First-principles data

ScHf7B16 in P6/mmm, no spin
functional: r²SCAN
volume: 10 Å³/atom

cubic Co2ZnSi in Fm-3m
functional: GGA-PBEsol
volume: 11 Å³/atom

Ti2Ta3Mo4 in I4/mmm, (103) surface
functional: LDA
work function: 4.2 eV

tetragonal Mn5Sn7 in I4mm
functional: r²SCAN
remark: the magnetic order is undecided
net magnetic moment: 0.9 μB/atom

ScWB3 in Cmcm, (131) surface
functional: r²SCAN
work function: 4.2 eV

orthorhombic Tm2Ir2Cu in Immm
functional: r²SCAN
volume: 19 Å³/atom

Sr2CaUO6 in P21/c
functional: r²SCAN
bulk modulus: 109 GPa

(013)-oriented orthorhombic VFe4 surface in Fmmm
functional: r²SCAN
work function: 3.9 eV

Nb15AgB16 in Cmm2
functional: r²SCAN
formation energy: -0.7 eV/atom

La3Ir3O11 in Pn-3, neutral O vacancy
functional: r²SCAN
change of the net moment by a vacancy: 0.77 μB

tetragonal Mg3HgS4 in I-42m
functional: r2SCAN+rVV10
formation energy: -1.3 eV/atom

monoclinic MnPtSb6 in C2/m
functional: r²SCAN
shear modulus: 38 GPa
Young's modulus: 91 GPa

orthorhombic Pb2MgO5 in Cmcm, Ti_Pb
functional: r2SCAN, against HSE06's band edges
defect's donor level, below the conduction-band bottom: 0.74 eV
defect's deepest level, from the nearer band edge: 0.71 eV

rhombohedral Sc4SeS2 in R-3m
functional: r2SCAN+rVV10
bulk modulus: 89 GPa

cubic Hf3Zn3C in Fd-3m
functional: r²SCAN
volume: 16 Å³/atom

monoclinic Fe8Co2Ge in C2/m
functional: r²SCAN
density: 8.17 g/cm³
energy above competing phases: 53 meV/atom
cohesive energy: 4.67 eV/atom
states at Fermi level: 0.49 per eV per atom

trigonal MnCoGa in P-3m1
functional: r²SCAN
shear modulus: 65 GPa
Young's modulus: 168 GPa

stannite-type Cu2CdGeTe4, Si_i
functional: the study of a defect (r2SCAN+rVV10, against HSE06's band edges)
defect's formation energy in mid-gap, under the growth that favours it: 2.35 eV
interstitial's formation energy in mid-gap, from its element: 2.32 eV

orthorhombic Ca4AuCd3 in Pmm2
functional: r²SCAN
bulk modulus: 36 GPa

CaFe2O4-type SrY2O4, Cd_Y
functional: the study of a defect (r2SCAN, against HSE06's band edges, with one trapped carrier's self-interaction removed)
defect's formation energy in mid-gap, under the growth that favours it: -0.23 eV

orthorhombic Mn5GeSi2 in Amm2, Al_i
functional: r²SCAN
remark: with one Si atom pushed out of its site
voltage for one added Al atom: -0.47 V
volume that one added Al atom takes up: 12.6 Å³

SnN2 in Pa-3
functional: r²SCAN
density: 7.39 g/cm³
energy above competing phases: 360 meV/atom
cohesive energy: 3.91 eV/atom

(114)-oriented tetragonal Pt4Cu3Ge surface in I4/mmm
functional: r²SCAN
adsorption energy of whole H2O in r2SCAN: -0.45 eV

rhombohedral InSb3Te6 in R3m
functional: HSE
calculated least direct gap: 0.57 eV

3R beta-CuSCN in R3m
functional: r²SCAN
shear modulus: 17 GPa
Young's modulus: 45 GPa

MgAl2SiN4 in I-42m
functional: HSE
volume: 10 Å³/atom

(112)-oriented orthorhombic CaMgTl surface in Pnma
functional: r2SCAN+rVV10
surface energy: 0.8 J/m2

chalcopyrite ZnGeSb2 in I-42d
functional: r²SCAN
formation energy: -0.1 eV/atom

Pt7Ge in Fm-3m
functional: r²SCAN
energy of the cheapest swap of two unlike atoms: 0.57 eV

Ba3Sn2S7 in P21/c, K on Ba's site
functional: derived from HSE06, and from the study of a defect (r2SCAN+rVV10, against HSE06's band edges, with one trapped carrier's self-interaction removed)
distance of the dopant's acceptor level from the nearer band edge: 0.75 eV

CaIn2Se4 in Fddd, (211) surface
functional: r2SCAN+rVV10
surface energy: 0.5 J/m2

orthorhombic LiFeTiO4 in Imma
functional: r2SCANh
calculated band gap: 2.6 eV